1. calcium-doped tetragonal Hf0.5Zr0.5O2 (space group P42/nmc) with Ca on 3.12% of its cation sites and compensating vacancies on 1.56% of its O sites, clamped to the polar phase's (001) plane at 0% biaxial strain, in its own lowest orientation, one quasi-random Zr16Hf15CaO63 cell: DFT (r2SCAN) (remark: not checked against measurements) pseudocubic short-axis length 5.056 Å, b_pc (a_pc ≤ b_pc ≤ c_pc) 5.086 Å, pseudocubic long-axis length 5.269 Å
2. a-InGaZnO4 (cooling rate 3 K/ps), O atom (bonded to 3 In; 3.37 Å from the defect) at interstitial H (charge +1; as a hydroxyl; nearest metals Ga at 2.5 Å, Ga at 2.6 Å, In at 2.6 Å, In at 2.7 Å and In at 2.7 Å): HSE06 on r2SCAN geometries (remark: such values missed their lab check; a learned potential made the glass) C_Q(¹⁷O) 4.30 MHz
3. Si vacancy near the interface of HfO2/SiO2 on Si0.75Ge0.25(001) strained to Si, 7.3 Å into the Si0.75Ge0.25 from interface 1, the upper (001) face of Si0.75Ge0.25 against SiO2, at a site bonded to 2 Ge + 2 Si: HISS (remark: one site in one model; a metastable level in HSE06; not converged with the cell's size; the same calculation in HSE06 missed its lab check) energy of the 0/-1 transition level relative to the valence-band edge of Si0.75Ge0.25 0.71 eV, energy of the -1/-2 transition level relative to the valence-band edge of Si0.75Ge0.25 1.06 eV
4. methylated a-SiO2 representing SiOCH, with surface densities of 2.8 nm⁻² for Si-CH3 and 1.4 nm⁻² for OH, reaction O-H* + GeH4 → O-GeH3* + H2, 1.45 nm² cell, gas at 10 Pa: transition-state theory on ωB97M-V//r2SCAN+rVV10 (remark: r2SCAN+rVV10 missed its lab check on sticking probabilities; one patch of a glass that a learned potential made; the slab may have a lower form) log10 of the site-normalised net rate (s⁻¹) at 150 °C, parallel reactions not considered -20.3, log10 of the site-normalised net rate (s⁻¹) at 250 °C, parallel reactions not considered -16.1, log10 of the site-normalised net rate (s⁻¹) at 350 °C, parallel reactions not considered -13.2, log10 of the site-normalised net rate (s⁻¹) at 450 °C, parallel reactions not considered -11.1
5. a-In–Ga–Zn–O with cation ratio In:Ga:Zn = 2:2:1, O atom (bonded to 2 In, 1 Ga and 1 Zn; to 1 In, 1 Ga and 1 Zn without the defect; 3.89 Å from the defect) at interstitial H (charge -1; as a hydroxyl; nearest metals Ga at 2.5 Å, In at 2.7 Å, Ga at 3.2 Å, In at 3.2 Å and Ga at 3.5 Å): LAK on r2SCAN geometries (remark: such values missed their lab check; a learned potential made the glass; it may ionize in a larger cell; metals trap two of the electrons, and in HSE06 such forms are almost never as stable as charge +1; includes a lasting rearrangement of the glass) C_Q(¹⁷O) 3.16 MHz
6. platinum monosilicide (PtSi) (Pnma), (100)-oriented surface, outer planes as cut: Pt/Pt/Si/Si at depths of 0.0/0.1/1.0/1.9 Å, axes: 5.7 × 3.6 × 6.0 Å: RPBE//rev-vdW-DF2 (remark: not checked against measurements) work function 5.04 eV [measured: PtSi (Pnma): work function = 5.4 eV (approximate mid-value of reported values)]
7. the reaction SiH3I* → SiH2I* + H* on Si-terminated TiSi(210) (axes b < c < a): optB88-vdW//rev-vdW-DF2 (remark: not checked against measurements) surface reaction energy ΔE, each adsorbate in its own cell 0.03 eV
8. RhPb2 (I4/mcm), r2SCAN structure: PBEsol + Boltzmann transport with a constant mean free path (remark: the same calculation in r2SCAN missed its lab check; the mean Hall coefficient's sign depends on the scattering that is assumed) weak-field ordinary Hall coefficient at 295 K with the magnetic field along the a axis 0.332 ×10⁻¹⁰ m³/C, R_H (ordinary, B → 0, B ∥ c, T = 295 K, negative if electron-like) -3.18 ×10⁻¹⁰ m³/C, ordinary Hall effect (OHE) coefficient averaged over orientations at 295 K (weak field, negative for electrons) -0.838 ×10⁻¹⁰ m³/C
9. transition state in the aqueous cleavage of the Ge-Si bond of GeH(SiH3)(OH)-SiH3 (a cluster model of SiGe) by HF2⁻, 3 further explicit waters, etchant at 1 mol/L, direct path with no adduct; at this point: Ge-F forms, Ge-Si breaks and H transfer: B3LYP-D4/C-PCM Ge–Si_LG distance (LG: leaving group) 3.161 Å, absolute value of the imaginary frequency 85 1/cm, Ge-F distance (forming bond) 1.859 Å, ∠(forming bond, bond to LG) 165 degrees
10. a-Ta2O5 slab with 4.7 surface OH per nm², reaction O-H* + Mo(NtBu)2(NMe2)2 → O-Mo(NtBu)2(NMe2)* + HNMe2 (Mo(NtBu)2(NMe2)2 = bis(tert-butylimido)bis(dimethylamido)molybdenum), 1.27 nm² cell, gas at 10 Pa: transition-state theory on HSE06-D3(BJ)//r2SCAN+rVV10 (remark: not checked against measurements; a lower, reacted state exists; an upper limit; one patch of a glass that a learned potential made; the slab has a lower form) k_B T² d ln k_des/dT for the gaseous product at 250 °C 0.80 eV, log10(k_des/s⁻¹) of the gaseous product at 250 °C 10.6
11. InGaZnO4 (space group R3m) with 6.25% Nb substitution on the Ga sublattice (7.7×10²⁰ cm⁻³), crystal with Ga and Zn in separate layers, periodic array of neutral dopants, at the undoped r2SCAN lattice, site symmetry m, no spin-orbit coupling: DFT (r2SCAN) (remark: not checked against measurements; another form is close in energy, and other methods may prefer it) height of the Fermi level above the conduction band bottom in the undoped crystal with the same free-electron density and a uniform neutralising background 1.003 eV
12. added In atom in a-SiOCN (11% H), mean over cells' lowest sites: HSE06 on r2SCAN geometries (remark: not checked against measurements; the glass is a bond-switching model; charge or spin leaves the guest in some cells) E(1+/2+) - E_VBM 0.05 eV
13. gas-phase reaction SeCl(OiPr) → SeCl + OiPr: a collision-limit estimate on CCSD(T)//PBE0-D3(BJ) (remark: not checked against measurements) upper-bound log10 k(p→∞) at 200 °C, with k in s⁻¹ -8.3, upper-bound log10 k(p→∞) at 300 °C, with k in s⁻¹ -3.6, upper-bound log10 k(p→∞) at 400 °C, with k in s⁻¹ -0.3
14. diamond cubic Si (Fd-3m), Cd on Si's site, in its lowest form at each charge: DFT (r2SCAN) (remark: the spin is unsure) minimum principal component of the elastic dipole tensor for q = 0 (positive = expansive) 3.2 eV, intermediate eigenvalue of the elastic dipole tensor in charge state 0 (positive for lattice expansion) 4.2 eV, elastic dipole tensor, max. principal value (q = 0, > 0 for expansion) 10.8 eV
15. gaseous TaF(OH), name: fluoro(hydroxo)tantalum: PBE0-D3(BJ)//ωB97X-D3(BJ) (remark: not checked against measurements; a ground state's spin is unsure) IE_v 7.77 eV, adiabatic ionization potential 7.37 eV, EA_v 0.84 eV, EA_ad 0.84 eV, anion VDE 0.88 eV
16. gaseous Ir(NMe2)2⁺, cation of: bis(dimethylamido)iridium: ωB97M-V//ωB97X-D3(BJ) (remark: a ground state's spin is unsure) ground-state 2S + 1 value 3
17. the gas-phase reaction CuCl2 → CuCl + Cl: a collision-limit estimate on PBE0-D3(BJ) (remark: not checked against measurements) upper-bound log10 k(p→∞) at 200 °C, with k in s⁻¹ -13.3, upper-bound log10 k(p→∞) at 300 °C, with k in s⁻¹ -8.1, upper-bound log10 k(p→∞) at 400 °C, with k in s⁻¹ -4.5
18. dissociation of adsorbed (CH3)2NNH2 into adsorbed CH3N(CH2)NH2 and H on Rh(111): harmonic transition-state theory on optB88-vdW//rev-vdW-DF2 (remark: the same calculation in rev-vdW-DF2 missed its lab check on barriers) base-10 logarithm of the forward reaction rate constant in s⁻¹ at 200 °C 5.3, base-10 logarithm of the forward reaction rate constant in s⁻¹ at 300 °C 6.6, base-10 logarithm of the forward reaction rate constant in s⁻¹ at 400 °C 7.5, log10 of the backward rate constant in site⁻¹ s⁻¹ at 300 °C and unit coverages 4.7, log10 of the probability of reaction per surface impingement from the gas at 300 °C 0.0
19. bare TiN(100), reaction [C4H9S]* + TiCl4 → Cl* + [C4H9S]TiCl3* at a full inhibitor layer of butanethiol (bound by BuSH → C4H9S* + ½ H2; 5.6 per nm²), 1.78 nm² cell, gas at 10 Pa: transition-state theory on rev-vdW-DF2//r2SCAN+rVV10 (remark: not checked against measurements; a higher saddle may lie on the way; from a constrained structure, not a true saddle; in the adsorbed product the ligand only bridges to the surface; other bonds change too; the product can fall back, so it assumes a further step that takes 1 s; the reference layer relaxed to a lower form; the top may be a constrained point on the way into the layer; with estimated vibrations) log10 of the site-normalised net rate (s⁻¹) at 150 °C, parallel reactions not considered -34.4, log10 of the site-normalised net rate (s⁻¹) at 250 °C, parallel reactions not considered -30.4, log10 of the site-normalised net rate (s⁻¹) at 350 °C, parallel reactions not considered -27.6
20. β-trisilicon tetranitride, Ge–P defect pair (GeSi–PSi), charge -1, atom: P with 3 N at 1.73 to 1.77 Å, part of the defect: HSE06 ΔSCF on r2SCAN geometries (remark: such values missed their lab check, which had only other elements) P 2p BE shift referenced to the phosphorus-on-silicon defect with charge +1 -3.45 eV
21. SiFI3 adsorbed on the Co/Si-terminated CoSi(100) surface: r2SCAN+rVV10//rev-vdW-DF2 (remark: the same calculation in rev-vdW-DF2 missed its lab check on binding energies; the slab's lower magnetic state isn't used) ΔG_ads (harmonic approximation, 200 °C, 10 Pa) -1.65 eV, ΔG_ads (harmonic approximation, 300 °C, 10 Pa) -1.38 eV, ΔG_ads (harmonic approximation, 400 °C, 10 Pa) -1.11 eV
22. uncovered Ru(0001) surface, reaction SiMe3* → SiMe2* + Me* (further dissociation; following SiMe3(NMe2) → SiMe3* + NMe2*; the grafted Si is bonded to three Ru of the surface), 1.01 nm² cell: r2SCAN+rVV10 TS bond length of the Si–C bond that is cleaved 2.19 Å, lower bound on the imaginary frequency of the transition state 153 1/cm
23. bare Cu(111) slab, trimethylaluminium adsorbed on a full inhibitor layer of acetic acid (bound by AcOH → C2H3O2* + ½ H2; 6.7 per nm²), less one molecule per cell,, 1.48 nm² cell: transition-state theory on optB88-vdW//r2SCAN+rVV10 (remark: not checked against measurements; the inhibitors move aside, over an unknown barrier; with estimated vibrations) Arrhenius E_a for molecular desorption at 250 °C 1.00 eV, log10 of the molecular desorption rate constant in s⁻¹ at 150 °C 5.5, log10 of the molecular desorption rate constant in s⁻¹ at 250 °C 7.8, log10 of the molecular desorption rate constant in s⁻¹ at 350 °C 9.3
24. ZrO2:(Ga,Ta) in the polar Pca2₁ phase, on 3.12% and 3.12% of cation sites respectively, stress-free, one quasi-random Zr30GaTaO64 cell, uniform polarization reversal through the tetragonal structure: HSE06 on r2SCAN+rVV10 geometries (remark: not checked against measurements) energy barrier for polarization reversal 28.2 meV per formula unit
25. a-HfO2 slab with 6.7 surface OH per nm², H2O adsorbed on a full inhibitor layer of (dimethylamino)trimethylsilane (bound by SiMe3(NMe2) + H* → SiC3H9* + C2H7N; 2.5 per nm²), 1.19 nm² cell: r2SCAN+rVV10 (remark: one patch of a glass that a learned potential made) d_min(O_molecule–Hf_surface) 2.38 Å, d_min(H_molecule–O_surface) 1.83 Å, total Bader charge of the adsorbed molecule -0.01 e
26. reaction Sc(N(CH3)2)3* → Sc(N(CH3)2)2* + N(CH3)2* on Al/Sc-terminated Al3Sc(111): optB88-vdW//rev-vdW-DF2 (remark: this method puts whole depositions too far uphill) surface reaction energy ΔE, each adsorbate in its own cell 0.27 eV
27. wurtzite aluminium nitride (P63mc), W-for-Al substitution (WAl), charge +3: hybrid DFT (HSE06) nearest-neighbor W–N distance (3 N atoms) 1.87 Å, force constant k of the W–N stretch (3 nearest N atoms) 25.9 eV/Å², W–N distance (4th nearest N atom) 1.87 Å, bond-stretching force constant k between W and its 4th closest N atom 24.4 eV/Å²
28. Al-doped polar orthorhombic Hf0.5Zr0.5O2 (Pca2₁) with Al on 6.25% of cation sites and charge-compensating vacancies on 1.56% of O sites, stress-free, one quasi-random Hf15Zr15Al2O63 cell, uniform polarization reversal with the polar and spacer layers swapping roles: DFT-PBEsol (remark: the same calculation in r2SCAN+rVV10 missed its lab check; real films switch at far lower fields) E_c (intrinsic, max. path slope, forward) 9.4 MV/cm, intrinsic coercive field from max. dE/dP along the path, backward switching 6.1 MV/cm
29. trigonal BaSi2 (P-3m1): PBEsol + Boltzmann transport with electron-phonon scattering (remark: the same calculation in r2SCAN missed its lab check) ρ_a(295 K), phonon-limited 22.3 μΩ-cm, ρ_c(295 K), phonon-limited 39.8 μΩ-cm, phonon-limited ρ (295 K, from direction-averaged σ) 26.2 μΩ-cm, electron mean free path at 295 K, ρλ/ρ_ph 7.82 nm
30. neutral Zn atom interacting with a neutral Re atom in vacuum, lowest electronic state found, relative to the separate atoms: scalar-relativistic CCSD(T) (remark: not checked against measurements; lacks spin-orbit coupling, which matters here) interaction energy at a separation of 1 Å 166.2 eV, interaction energy at a separation of 1.1 Å 105.2 eV, interaction energy at a separation of 1.2 Å 67.50 eV, interaction energy at a separation of 1.3 Å 44.22 eV, interaction energy at a separation of 1.6 Å 13.19 eV, interaction energy at a separation of 1.8 Å 6.173 eV
31. columbium (Nb) (Im-3m), isolated [100] wire in vacuum, 1.32 nm in diameter,, 25 atoms per repeat: RPBE on rescaled r2SCAN geometries (remark: not checked against measurements) formation energy per atom relative to the parent bulk crystal at 0 K 0.722 eV atom⁻¹, (E − E_bulk)/A at 0 K (A the nominal surface area) 2.07 J/m2
32. Al2O3 on cation-terminated In0.5Ga0.5As(001), In atom (bonded to 3 As at 2.67 to 2.72 Å and 1 In at 3.08 Å; 2.2 Å from the defect's centre; 6.1 Å into the In0.5Ga0.5As from the interface) at an As vacancy (charge +1; 4.8 Å into the In0.5Ga0.5As from the interface) in a stack: PBEsol ΔSCF on HSE06 geometries (remark: atoms' shifts narrowly missed their lab check; one small model of the interface; the alloy is an ordered stand-in) E_B(In 3d) − ⟨E_B⟩(In 3d inside defect-free In0.5Ga0.5As) 0.14 eV, ΔE_init(In 3d) relative to the mean binding energy inside defect-free In0.5Ga0.5As 0.25 eV, final-state contribution to the In 3d binding-energy shift relative to the mean line inside defect-free In0.5Ga0.5As -0.11 eV